rhombohedral BaSrNF (R3m)
functional: r2SCAN+rVV10
modulus of rigidity (G): 29 GPa
tensile modulus: 74 GPa

Ni4Al2Ti9O25 (P21)
functional: r2SCAN+U
modulus of rigidity (G): 78 GPa
tensile modulus: 206 GPa

cubic Ni3CuN (Pm-3m)
functional: r2SCAN
modulus of rigidity (G): 81 GPa
tensile modulus: 216 GPa

tetragonal K2NiO2 (I4/mmm)
functional: r2SCAN
modulus of rigidity (G): 16 GPa
tensile modulus: 42 GPa

Ru5ZnAl6 (Immm)
functional: r2SCAN
modulus of rigidity (G): 113 GPa
tensile modulus: 284 GPa

Pr2Si2S7 (P21/c)
functional: r2SCAN
modulus of rigidity (G): 9 GPa
tensile modulus: 26 GPa

WMoO6 (P21/m)
functional: r2SCAN+rVV10
modulus of rigidity (G): 49 GPa
tensile modulus: 122 GPa

cubic Co7Ga (Fm-3m)
functional: r2SCAN
modulus of rigidity (G): 64 GPa
tensile modulus: 174 GPa

hexagonal dysprosia
functional: r2SCAN
modulus of rigidity (G): 55 GPa
tensile modulus: 147 GPa
experiment: Dy2O3 (Ia-3): shear modulus = 65 GPa (ceramic, 298 K, extrapolated to zero porosity), Young's modulus = 170.5 GPa (ceramic, pore-free)

orthorhombic ordered Ni4Ga0.5Al0.5 (Amm2)
functional: r2SCAN
modulus of rigidity (G): 96 GPa
tensile modulus: 249 GPa

trigonal Li3IrPt4 (P3m1)
functional: r2SCAN+rVV10
modulus of rigidity (G): 70 GPa
tensile modulus: 183 GPa

monoclinic ZrTa3C3As2 (P2/m)
functional: r2SCAN
modulus of rigidity (G): 40 GPa
tensile modulus: 102 GPa

triclinic copper(I) perrhenate (CuReO4) (P-1)
functional: r2SCAN+U+rVV10
modulus of rigidity (G): 15 GPa
tensile modulus: 42 GPa

tetragonal CsRaBiTeO6 (P42/mmc)
functional: PBEsol
modulus of rigidity (G): 65 GPa
tensile modulus: 165 GPa

ZrTe2O8 (P2)
functional: r2SCAN
modulus of rigidity (G): 59 GPa
tensile modulus: 149 GPa

orthorhombic MgAs (Pbca)
functional: r2SCAN
modulus of rigidity (G): 27 GPa
tensile modulus: 70 GPa

cubic Al4BiSb3 (P-43m)
functional: r2SCAN+rVV10
modulus of rigidity (G): 31 GPa
tensile modulus: 77 GPa

rhombohedral LuZr2TaPbC3 (R-3m)
functional: r2SCAN
modulus of rigidity (G): 103 GPa
tensile modulus: 254 GPa

tetragonal TlAg2InS4 (I-4)
functional: r2SCAN+rVV10
modulus of rigidity (G): 12 GPa
tensile modulus: 35 GPa

rhombohedral BaLaS2 (R-3m)
functional: r2SCAN
modulus of rigidity (G): 35 GPa
tensile modulus: 88 GPa

melilite-type Y2Be2SiO7
functional: r2SCAN
modulus of rigidity (G): 97 GPa
tensile modulus: 245 GPa

orthorhombic barium indate (Ba2In2O5) (Pbam)
functional: r2SCAN+U
modulus of rigidity (G): 39 GPa
tensile modulus: 103 GPa

orthorhombic NaNb2O4 (Pnnm)
functional: r2SCAN
modulus of rigidity (G): 58 GPa
tensile modulus: 149 GPa

monoclinic Bi6CuZr6S19Cl5 (P21/m)
functional: r2SCAN+rVV10
modulus of rigidity (G): 17 GPa
tensile modulus: 44 GPa

ScCo2Ge (Fm-3m)
functional: r2SCAN
modulus of rigidity (G): 88 GPa
tensile modulus: 220 GPa

Mo5N6 (P63/mcm)
functional: LDA
modulus of rigidity (G): 237 GPa
tensile modulus: 579 GPa

cubic Ti5Ta3N8 (Im-3m)
functional: r2SCAN
modulus of rigidity (G): 182 GPa
tensile modulus: 456 GPa

Hf2ZrC2N (P4/nmm)
functional: r2SCAN
modulus of rigidity (G): 193 GPa
tensile modulus: 461 GPa

orthorhombic CaTi4O6 (Cmcm)
functional: r2SCAN
modulus of rigidity (G): 96 GPa
tensile modulus: 248 GPa

orthorhombic La2Rh2Au (Cmmm)
functional: r2SCAN
modulus of rigidity (G): 17 GPa
tensile modulus: 47 GPa

Nb5S8 (C2/m)
functional: r2SCAN+rVV10
modulus of rigidity (G): 39 GPa
tensile modulus: 97 GPa

monoclinic Rh2Te2O6(TeO3) (Cc)
functional: r2SCAN
modulus of rigidity (G): 49 GPa
tensile modulus: 128 GPa